Computed values

HCl adsorbed on bare Cu(110), coverage 0.93 per nm², intact
functional: rev-vdW-DF2
remark: at best metastable, as a reacted form is lower in r2SCAN+rVV10
shortest bond from adsorbate Cl to surface Cu: 2.53 Å